Simulation summary

Vanadium (V, which isn't a vacancy) on Ge's site in diamond-cubic Ge in Fd-3m (at the measured lattice, charge -1, spin 1, about Td symmetry, nucleus: Ge with 4 Ge at 2.44 to 2.45 Å, 4.02 Å from the atom with the most spin, mean of 12 alike) was studied in HSE06 hybrid DFT (remark: the isotropic part lacks core polarization), where its ⁷³Ge hyperfine principal value A_1 (ordered by increasing magnitude) equals -2.48 MHz, its ⁷³Ge A-tensor principal component (second largest in magnitude) equals -2.52 MHz and its principal component of A(⁷³Ge) with the largest absolute value equals -2.69 MHz. the reaction MoH2(EtCp)2* → MoH2(EtCp)* + (EtCp)* on Mo(110) precovered with 9.1 H per nm² (simulation cell of 1.75 nm² in the surface plane) was studied in harmonic transition-state theory on rev-vdW-DF2 (remark: this method missed its lab check on clean surfaces' barriers; an adsorbate's ring lies on the surface, and has nearly left its metal; only an estimate, as no saddle converged; may be too fast, as any rise to the separated fragments isn't counted), where its log10 of the forward rate constant in s⁻¹ at 200 °C equals 7.0, its log10 of the forward rate constant in s⁻¹ at 300 °C equals 8.0 and its log10 of the forward rate constant in s⁻¹ at 400 °C equals 8.7. Within binary-encounter-Bethe (BEB) theory on G0W0 levels//ωB97X-D3(BJ), gaseous CuH(hfac) (name: (hexafluoroacetylacetonato)hydridocopper) (remark: not checked against measurements) is found to have a total electron impact ionisation cross-section at 12 eV of 0.251 Å², a total electron impact ionisation cross-section at 15 eV of 1.06 Å², a total electron impact ionisation cross-section at 20 eV of 3.82 Å², a total electron impact ionisation cross-section at 30 eV of 9.92 Å², a total electron impact ionisation cross-section at 50 eV of 16.8 Å² and a total electron impact ionisation cross-section at 70 eV of 19.7 Å². The removal of one surface atom as SiI(g) on Si(110) with top-site H termination (one H per top Si atom) and 9.6 I per nm² substituted for H (lateral cell area of 1.25 nm²) was studied in RPBE//r2SCAN+rVV10 (remark: not checked against measurements; a rebuilt layer, which a real surface needn't reach; an upper bound), where its E_rem, lowest value among the sites found, any ligands sourced from the surface equals 3.08 eV. Within LAK on r2SCAN geometries, an O atom (of a hydroxyl; neighbours Zn at 1.95 Å (which has 4 O), Zn at 1.95 Å (4 O), In at 2.64 Å (4 O); H at 0.979 Å; 0.98 Å from the defect) at interstitial H (charge -1; as a hydroxyl; nearest metals Zn at 2.3 Å, Zn at 2.4 Å, Ga at 2.6 Å, Zn at 2.8 Å and Ga at 3.1 Å) in amorphous indium gallium zinc oxide with an atomic ratio of In:Ga:Zn = 1:2:1 (remark: such values missed their lab check; a learned potential made the glass; metals trap two of the electrons, and in HSE06 such forms are almost never as stable as charge +1; the sign means little, as η is near 1) is found to have a ¹⁷O QCC (C_Q) of 5.81 MHz and a quadrupolar asymmetry of 0.92. the reaction HCOOH* → HCO* + OH* on Rh(211) precovered with 2.8 CH2CHCH2 per nm² (1.07 nm² cell) was studied in rev-vdW-DF2 (remark: this method missed its lab check on clean surfaces' barriers; an adsorbed state may be short-lived; the layer rearranges into a higher form than its reference, and a lower one may exist), where its reverse E_a relative to isolated adsorbed products equals 0.94 eV. A Zn atom (neighbours O at 1.86, 1.93, 2.15 and 2.16 Å; nearest metal Zn at 2.81 Å; 3.08 Å from the defect) at interstitial H (charge +1; as a hydroxyl; nearest metals Zn at 2.4 Å, Ga at 2.4 Å, Zn at 2.5 Å, Zn at 2.7 Å and Ga at 2.9 Å) in non-crystalline Ga-Zn oxide of metal composition Ga:Zn = 1:2 was studied in HSE06 on r2SCAN geometries (remark: such values missed their lab check; a learned potential made the glass), where its QCC C_Q for Zn-67 equals -37.1 MHz and its quadrupolar asymmetry equals 0.21. Within HSE06-D3(BJ)//r2SCAN+rVV10 with a ωB97M-V cluster correction, the reaction (O)2Zr(NMe2)2* + H2O → (O)2Zr(NMe2)(OH)* + HNMe2 (co-reactant's ligand exchange; following O-H* + Zr(NMe2)4 → O-Zr(NMe2)3* + HNMe2 and then O-H* + O-Zr(NMe2)3* → (O)2Zr(NMe2)2* + HNMe2; the grafted Zr is bonded to two O and one OH of the surface) on SiO2 (amorphous, OH coverage 4.1 nm⁻²) (periodic cell with a 1.45 nm² cross section) (remark: not checked against measurements; includes a rearrangement of the surface; one patch of a glass that a learned potential made) is found to have a binding energy of the reactant to the surface (negative if bound) of -0.77 eV. Within RPBE on r2SCAN geometries, Cd incorporated on the Mo sublattice in MoC (molybdenum monocarbide) in P-6m2, no. 187 (remark: not checked against measurements) is found to have a heat of solution of cadmium (references: bulk Cd and bulk Mo) of 5.37 eV. Within DD-PBE0 on HSE06 geometries, Tc incorporated on the Zn sublattice in ZnO (zinc(II) oxide) (charge +2, spin 1/2, about Cs symmetry, nucleus: Zn with 4 O at 1.97 to 2.02 Å, 3.42 Å from the atom with the most spin) (remark: the ground state is unsure) is found to have a zinc-67 nuclear quadrupole coupling constant (NQCC) of 6.58 MHz and an integrated spin magnetization in the atom's Voronoi volume of 0.004 electrons. Fe diffusing by the vacancy mechanism in TaN (tantalum mononitride) in P-62m, no. 189 (replacing tantalum, with a tantalum-site vacancy as its partner) was studied in r2SCAN meta-GGA, where its Q_Bader(Fe), lowest-energy state equals 0.87 e, its m_Fe, lowest-energy state equals 3.14 Bohr magnetons, its relaxation volume Ω_rel of the lowest-energy state equals -5.8 Å^3 and its closest Fe-N contact in the lowest-energy structure equals 1.97 Å. Within ωB97X-D3(BJ), the product complex of the gas-phase protolysis Ni(CH2CHCH2)Cp + CH3CH2OH → Ni(CH2CHCH2)(CH3CH2O) + CpH (S = 0) is found to have a S − S(separated reactants) at 298 K and 1 bar of -169.2 J/(mol K) and a net Hirshfeld charge on the first reactant moiety of 0.26 e. Within r2SCAN with HSE06 band edges, the Au interstitial in tetragonal lead titanium oxide (chemical potentials referenced to the elemental phases) (remark: a lower state may be missing; not checked against measurements) is found to have a defect formation energy at mid-gap of 4.46 eV and a favored charge state for the Fermi level at the gap center of 1 e. An O atom (bonded to 2 In and 2 Zn; 3.57 Å from the defect) at an O vacancy (charge 0; the missing O was bonded to 1 In and 3 Zn; nearest metals In at 2.1 Å, Zn at 2.2 Å, Zn at 2.5 Å, Zn at 2.7 Å and Zn at 3.1 Å) in non-crystalline In-Zn oxide of metal composition In:Zn = 1:5 was studied in LAK on r2SCAN geometries (remark: such values missed their lab check; a learned potential made the glass; it may ionize in a larger cell), where its ¹⁷O QCC (C_Q) equals 2.42 MHz. Within rev-vdW-DF2, the surface step NiHCl* + H* → NiCl* + H2* on the (111) face of nickel is found to have a Ni-H bond length in the transition state (breaking bond) of 2.23 Å, a d_TS(H–H) of the forming bond of 1.08 Å, a magnitude of the TS imaginary frequency with the slab atoms held fixed of 657 cm⁻¹, a net adsorbate charge at the transition state from Bader analysis of -0.30 e and a ZPE(TS) − ZPE(reactant state) of -0.10 eV. Within LAK on r2SCAN geometries, an O atom (bonded to 2 In, 1 Ga and 1 Zn; 3.99 Å from the defect) at an O vacancy with one H 3.9 Å away (charge +1; as H on metal; the missing O was bonded to 1 In and 3 Zn; the metals nearest to the vacant site are Zn at 2.0 Å, Zn at 2.1 Å, Zn at 2.4 Å, In at 2.5 Å and In at 3.0 Å) in amorphous In-Ga-Zn oxide (In:Ga:Zn = 3:1:1) (remark: such values missed their lab check; a learned potential made the glass) is found to have a ¹⁷O QCC (C_Q) of 2.09 MHz. Within HSE06 (relaxed in HSE06) + transition-state theory with r2SCAN prefactors, hydrogen interstitial defect in a-In-Zn-O, In/Zn = 1/2 (156-atom cell, configuration 2) (remark: a learned potential made the glass; the activation energy is too high, to judge by measurements; corrected for the glass's own relaxation) is found to have a log10 of the diffusion prefactor in cm²/s (charge +1, 100 to 400 °C) of -1.2. Within PBEsol ΔSCF on r2SCAN+rVV10 geometries, a Zn atom (in HOZn; bonded to O, and to 2 O of the surface) of the adsorbed product of the step O-ZnEt* + H2O → O-Zn(OH)* + C2H6 (earlier: ZnEt2 binds at O-H and loses Et as C2H6) on hydroxylated rutile SnO2(110) (OH_t 4.7 nm⁻², OH_br 4.7 nm⁻²) (adsorption density 0.78 nm⁻²) (remark: its lab check passed, but had no case like this; its calibration, in a metal, may not carry over; the product may have lower forms) is found to have a BE(Zn 2p3/2) relative to E_vac of the surface prior to adsorption (single-line experimental calibration) of 1027.32 eV. Cl hopping between interstitial positions in WSi2 (tungsten silicide) in I4/mmm, no. 139 (fastest direction, in the (001) plane, at 1 bar Cl2, assuming a dilute solution and no compound formation) was studied in r2SCAN+rVV10 + harmonic transition-state theory on rescaled r2SCAN geometries and vibrations (remark: not checked against measurements), where its common logarithm of the permeability coefficient in atoms per metre per second at 100 °C equals -122.4, its common logarithm of the permeability coefficient in atoms per metre per second at 400 °C equals -60.0 and its common logarithm of the permeability coefficient in atoms per metre per second at 800 °C equals -31.0. dissociation of adsorbed Al(CH3CH(CH2)CH3)(cyclopentadienyl) into adsorbed Al(cyclopentadienyl) and adsorbed CH3CH(CH2)CH3 on the Al-terminated (110) surface of Al3Ti was studied in harmonic transition-state theory on r2SCAN+rVV10//rev-vdW-DF2 (remark: the same calculation in rev-vdW-DF2 missed its lab check on barriers; no saddle, as the path falls straight to the products), where its log10 of the forward rate constant in s⁻¹ at 200 °C equals 10.5, its log10 of the forward rate constant in s⁻¹ at 300 °C equals 10.9, its log10 of the forward rate constant in s⁻¹ at 400 °C equals 11.1 and its log10 k_b (s⁻¹ per site, unit coverages) at 300 °C equals 10.0. Within r2SCAN meta-GGA, a normal As–As bond in the vicinity of the GaAs(001)/Al2O3 interface (GaAs with As termination) (1.0 Å into the GaAs from interface 1, the upper As-terminated (001) face of GaAs against Al2O3, total charge +1, reaction: among the atoms of As-H-As, a step that breaks As-As and As-H and forms As-As and As-H) (remark: one path at one site in one model; a more direct path may be much lower; not checked against measurements) is found to have an energy barrier from the initial state to the transition state of 0.66 eV and a back-reaction barrier, E_b,rev of 0.94 eV. the transfer of one chlorine atom from Al(CH3)2Cl* to the surface, leaving Al(CH3)2*, on Al3Sc(111) (Al/Sc-terminated, 8.6 preadsorbed CH3/nm²) (simulation cell of 1.16 nm² in the surface plane) was studied in harmonic transition-state theory on RPBE//rev-vdW-DF2 (remark: may be too fast, as any rise to the separated fragments isn't counted), where its log10 of the reactive uptake coefficient at 300 °C, excluding site blocking by the layer equals -25.8. Within r2SCAN on HSE06 geometries, Mg incorporated on the Si sublattice neighboring the O interstitial in beta-trisilicon tetranitride (charge -1, spin 1/2, about Cs symmetry, nucleus: N with 3 Si at 1.74 Å, 2.97 Å from the atom with the most spin) (remark: in a test radical the isotropic part was over 25% off the all-electron value) is found to have an a_iso(¹⁴N) of 1.09 MHz and a dipolar hyperfine coupling T of ¹⁴N (A∥ = A_iso + 2T) of 1.18 MHz. the gas-phase ligand exchange Ru(CH3)Cp(CO)2 + SiH3N(CH3)2 → Ru(N(CH3)2)Cp(CO)2 + SiH3CH3 was studied in r2SCAN-D4//ωB97X-D3(BJ) (remark: not checked against measurements), where its ΔH_rxn at 298 K equals 52.2 kJ/mol. Within r2SCAN+rVV10//rev-vdW-DF2, SiCHCH2* → CH2CH* + Si*, Al/Cu-terminated η2-CuAl(001), axes b < c < a (remark: the same calculation in rev-vdW-DF2 missed its lab check) is found to have an E_a from the adsorbed reactant of 0.58 eV. Within r2SCAN+rVV10//rev-vdW-DF2, the SiF2 adsorbate on the Si termination of HfSi(210) (axis convention b < c < a) (remark: the same calculation in rev-vdW-DF2 missed its lab check on binding energies) is found to have a Gibbs adsorption energy within the harmonic approximation at 200 °C and 10 Pa of -0.93 eV, a Gibbs adsorption energy within the harmonic approximation at 300 °C and 10 Pa of -0.68 eV and a Gibbs adsorption energy within the harmonic approximation at 400 °C and 10 Pa of -0.42 eV. Within LAK on r2SCAN geometries, an H on metal at an O vacancy holding two H (charge 0) in amorphous indium gallium zinc oxide with an atomic ratio of In:Ga:Zn = 1:1:2 (remark: such values missed their lab check, which had only other elements; a learned potential made the glass; some sites include a lasting rearrangement of the glass) is found to have a site-averaged ²H NMR quadrupolar coupling magnitude C_Q (16 sites) of 0.067 MHz, a lowest absolute value of C_Q(²H) across 16 sites of 0.053 MHz, a magnitude of the ²H NQCC C_Q, highest of 16 sites of 0.090 MHz and a 1σ scatter of absolute ²H C_Q values over 16 sites of 0.011 MHz. The nearest metal to an H on metal at an O vacancy holding two H (charge +2) in amorphous In-Ga-Zn oxide (In:Ga:Zn = 3:1:2) was studied in r2SCAN meta-GGA (remark: such values missed their lab check, which had only other elements; a learned potential made the glass; some sites include a lasting rearrangement of the glass), where its average absolute ¹¹⁵In quadrupole coupling constant C_Q over 4 sites occupied by In equals 179 MHz, its minimum magnitude of the ¹¹⁵In quadrupolar coupling constant C_Q over 4 In sites equals 158 MHz, its largest absolute ¹¹⁵In quadrupole coupling constant C_Q among 4 sites where the atom is In equals 212 MHz and its ¹¹⁵In C_Q magnitude std. dev. (1σ, 4 In sites) equals 26 MHz. HNMe2 adsorbed on bare α-Al2O3(1-102) (coverage 0.82 × 10¹⁴ cm⁻², molecular state) was studied in r2SCAN+rVV10, where its shortest bond from adsorbate N to surface Al equals 2.00 Å, its N-H(ads)···O hydrogen bond length (shortest, H···O) equals 1.86 Å, its largest change in C-N bond length on adsorption equals 0.024 Å, its largest change in N-H bond length on adsorption equals 0.024 Å and its largest change in C-H bond length on adsorption equals -0.014 Å. Within DFT (PBEsol), a single Rh adatom at an A step (with a square microfacet) of Os(0001) (remark: the same calculation in r2SCAN+rVV10 missed its lab check on metal adatoms) is found to have an E_ads(step foot) relative to the gas-phase atom (negative = exothermic) of -7.359 eV. Within PBEsol at r2SCAN's lattice, Si incorporated on the Hf sublattice neighboring the O self-interstitial in o-hafnium dioxide in Pca21, no. 29 (net charge -2, oxygen site of coordination number 3, defect symmetry C1) is found to have a mean Si–O distance (defect Si to 4 O neighbours) of 1.696 Å and a shortest O–Si bond length at the defect of 1.675 Å. Within HISS, As incorporated on the Se sublattice in ZnSe (zinc(II) selenide) (total magnetization (μB): 1 for q = 0, 0 for q = -1) (remark: the carrier changes its orbital on the way; from an extrapolated curve; such barriers missed their lab check, and real ones can be far lower) is found to have a classical hole-capture energy barrier from the crossing of the configuration-coordinate curves, initial charge -1 of 0.10 eV.